Cu2BeSiTe4 (I-42m); strained cells' stresses (r2SCAN+rVV10); longitudinal modulus M passed to AMSET: 104 GPa
MgZnS2 (Pna2_1), temperature: 900, bands: hse06, carriers: holes, doping: 19; strained cells' stresses (r2SCAN+rVV10); longitudinal modulus M passed to AMSET: 104 GPa
Zn3Sn2O7 (Cmc2_1); strained cells' stresses (r2SCAN); longitudinal modulus M passed to AMSET: 290 GPa
Li2MgGeTe4 (I-4); strained cells' stresses (r2SCAN+rVV10); longitudinal modulus M passed to AMSET: 42 GPa
Mg2Ge2As3P (C2); strained cells' stresses (r2SCAN); longitudinal modulus M passed to AMSET: 104 GPa
Ca3Sn2O7 (Cmc2_1); strained cells' stresses (r2SCAN); longitudinal modulus M passed to AMSET: 241 GPa
LiGaTeS (Pna2_1), temperature: 600, bands: hse06, carriers: electrons, doping: 19; strained cells' stresses (r2SCAN+rVV10); longitudinal modulus M passed to AMSET: 65 GPa
Zn2SiO4-III (Pnma); strained cells' stresses (r2SCAN); longitudinal modulus M passed to AMSET: 138 GPa
W3Se5S (C2/m), temperature: 300, bands: hse06, carriers: holes, doping: 19; strained cells' stresses (r2SCAN+rVV10); longitudinal modulus M passed to AMSET: 104 GPa
Rb2SiAs2 (Ibam); strained cells' stresses (r2SCAN+rVV10); longitudinal modulus M passed to AMSET: 36 GPa
BaHgO2 (R-3m), temperature: 300, bands: hse06, carriers: electrons, doping: 19; strained cells' stresses (r2SCAN+rVV10); longitudinal modulus M passed to AMSET: 67 GPa
CdGa4As4S (R3m); strained cells' stresses (r2SCAN+rVV10); longitudinal modulus M passed to AMSET: 125 GPa
LiCuV2O6 (R3), temperature: 300, bands: hse06, carriers: electrons, doping: 19; strained cells' stresses (r2SCAN+U); longitudinal modulus M passed to AMSET: 187 GPa
Sb2Te3 (Pnma), temperature: 600, bands: hse06, carriers: electrons, doping: 19; strained cells' stresses (r2SCAN+rVV10); longitudinal modulus M passed to AMSET: 36 GPa
Mg5Te4S (I-4), temperature: 900, bands: hse06, carriers: electrons, doping: 19; strained cells' stresses (r2SCAN+rVV10); longitudinal modulus M passed to AMSET: 62 GPa
Cu2O (Pn-3m); strained cells' stresses (r2SCAN); longitudinal modulus M passed to AMSET: 137 GPa
Tl2ThTe3 (C2/m); strained cells' stresses (r2SCAN+rVV10); longitudinal modulus M passed to AMSET: 51 GPa
AgBe2GaTe4 (I-42m); strained cells' stresses (r2SCAN+rVV10); longitudinal modulus M passed to AMSET: 91 GPa
Li2PtO2 (Immm); strained cells' stresses (r2SCAN+rVV10); longitudinal modulus M passed to AMSET: 171 GPa
MgBe2Se3 (Cmc2_1), temperature: 900, bands: hse06, carriers: electrons, doping: 19; strained cells' stresses (r2SCAN+rVV10); longitudinal modulus M passed to AMSET: 117 GPa
Ag3CuIn4Te8 (P-4); strained cells' stresses (r2SCAN+rVV10); longitudinal modulus M passed to AMSET: 67 GPa
AgZnInTe3 (C222), temperature: 900, bands: hse06, carriers: electrons, doping: 19; strained cells' stresses (r2SCAN); longitudinal modulus M passed to AMSET: 67 GPa
CdInPSe (R3m); strained cells' stresses (r2SCAN); longitudinal modulus M passed to AMSET: 91 GPa
CdInPS (R3m); strained cells' stresses (r2SCAN+rVV10); longitudinal modulus M passed to AMSET: 100 GPa